DFT (PBE) run on (1 0 0) CeNi2SiGe surface (space group I4mm), 4.1 Å thick film finished: electron work function = 3.89 eV
DFT (LDA) run on (0 1 0) W5Mo surface (space group Cmmm), 9.0 Å thick film finished: electron work function = 5.15 eV
DFT (PBEsol) run on (1 0 0) ThCr2Si2-type CeNi2As2 surface, 8.0 Å thick film finished: electron work function = 4.16 eV
DFT (PBEsol) run on (0 1 0) TiTaAl6 surface (space group C2/m), 5.7 Å thick film finished: electron work function = 4.44 eV
DFT (PBEsol) run on (0 1 0) CoPtSi2 surface (space group Pmc2_1), 11.8 Å thick film finished: electron work function = 4.79 eV
DFT (r2SCAN) run on (0001) hexagonal niobium disilicide surface, 4.4 Å thick film finished: electron work function = 4.32 eV; vs lab value: NbSi2 (P6222): work function = 4.18 eV (298 K)
RPBE run on (1 0 0) IrRh5 surface (space group C2/m), 13.3 Å thick film finished: electron work function = 4.73 eV
DFT (PBEsol) run on (1 0 0) theta-Al2Cu surface (space group I4/mcm), 6.1 Å thick film finished: electron work function = 4.56 eV
RPBE run on (10-10) omega-phase titanium surface, 9.0 Å thick film finished: electron work function = 3.46 eV; vs lab value: Ti (P63/mmc): work function = 4.1 eV (approximate value, photoelectric threshold)
vdW-DF-cx run on Hf2ZrSe4Te2 (space group C2/m), nanosheet, 2 ML finished: electron work function = 5.03 eV
DFT (LDA) run on (1 0 0) Si4C surface (space group I-4m2), 5.3 Å thick film (remark: doubtful: the cells may differ in a second way, such as a distortion that only some of them made, so their differences needn't come from the stated change) finished: electron work function = 5.24 eV
DFT (r2SCAN) run on TiSnSe4 (space group P2/m), sheet, 1 layer finished: electron work function = 5.78 eV
DFT (PBEsol) run on (1 1 0) MgSc2Al surface (space group Fm-3m), 9.7 Å thick film finished: electron work function = 4.08 eV
DFT (r2SCAN) run on Cr, (111) film, about 11 Å thick, with Co for the outermost Cr (remark: doubtful) finished: electron work function = 3.87 eV
DFT (r2SCAN) run on Ag2In3 (space group P-3m1), (0001) surface, 17.5 Å film finished: electron work function = 4.37 eV
DFT (PBEsol) run on (1 0 0) RhCuAl4 surface (space group I422), 6.0 Å thick film finished: electron work function = 4.36 eV
DFT (r2SCAN) run on (1 0 1) Ni2TlSe2 surface (space group I4/mmm), 11.0 Å thick film finished: electron work function = 4.95 eV
DFT (PBE) run on (0 0 1) W2MoSi6 surface (space group C222), 13.3 Å thick film finished: electron work function = 4.27 eV
DFT (PBE) run on HfNi, slab cut parallel to the (010) plane, approximately 15 Å thick, with Zr on the outermost Hf sites finished: electron work function = 3.61 eV
rev-vdW-DF2 run on NbWS4 (space group Pm), nanosheet, 1 layer thick finished: electron work function = 6.03 eV
DFT (PBEsol) run on (1 0 0) HfZr2Ti3N6 surface (space group C2/m), 14.0 Å thick film finished: electron work function = 2.81 eV
DFT (PBEsol) run on Lu2Pd2Pb (space group P4/mbm), (100) surface, 3.8 Å film finished: electron work function = 3.67 eV
DFT (PBE) run on (10-11) PtCu surface (space group R-3m), 6.9 Å thick film finished: electron work function = 5.25 eV
DFT (r2SCAN) run on (11-20) MgMnMo2N4 surface (space group P-3m1), 5.7 Å thick film finished: electron work function = 4.14 eV
DFT (r2SCAN) run on (1 0 0) titanium monosilicide surface (space group Cmmm), 10.8 Å thick film finished: electron work function = 3.86 eV
DFT (PBE) run on (10-11) rhombohedral elemental antimony surface, 7.2 Å thick film finished: electron work function = 4.46 eV; vs lab value: Sb (R-3m): work function = 4.7 eV
DFT (LDA) run on (0 1 0) TaNb2CN2 surface (space group Immm), 4.4 Å thick film finished: electron work function = 3.61 eV
DFT (PBEsol) run on CeAgSb2 (space group P4/nmm), (100) surface, 4.4 Å film finished: electron work function = 4.12 eV
DFT (PBEsol) run on (1 0 0) Na2LiTe3 surface (space group Cmcm), 7.0 Å thick film finished: electron work function = 3.51 eV
DFT (PBEsol) run on PtNiGe2 (space group Pmc21), (010) surface, 6.0 Å film finished: electron work function = 4.82 eV
DFT (LDA) run on elemental bismuth, slab cut parallel to the (11-20) plane, approximately 12 Å thick, with In on the outermost Bi sites finished: electron work function = 3.80 eV
DFT (r2SCAN) run on AgCuAl (space group Imm2), (100) surface, 7.6 Å film finished: electron work function = 4.16 eV